When Nb4N2PAs [P-6m2] is calculated with DFT-PBEsol, the atomic volume is 13.5 Å3/atom.
When Zn7S2Se3Te2 [R3m] is calculated with PET-MAD-S 1.6+D3(BJ) (machine-learned potential), the minimum optical phonon frequency ω_min at the Γ point (imaginary modes negative) is 28.76 cm-1, the κl,avg (300 K) is 11.63 W/(m·K), the κph(300 K) perpendicular to the c axis is 12.44 W/(m·K), the κL along the c axis at 300 K is 10.01 W/(m·K) and the mean κ_lat of the monoisotopic crystal at T = 300 K is 12.10 W/(m·K).